Calculated properties

formula, case, functional, remark, per-cell infrared absorption intensity for light polarized normal to the surface [km/mol]
α-cristobalite SiO₂(101) with a single-silanol density of 4.9 nm⁻², "band of the antisymmetric deformation of CH3 bonded to C (2 modes per cell) at the reacting site after the step O-SiMe3* + ZnEt2 → O-ZnEt* + SiMe3Et (earlier: SiMe3(NMe2) binds at O-H and loses NMe2 as HNMe2), lateral cell size 1.6 nm²", rev-vdW-DF2, not checked against measurements; the product may have lower forms, 2.4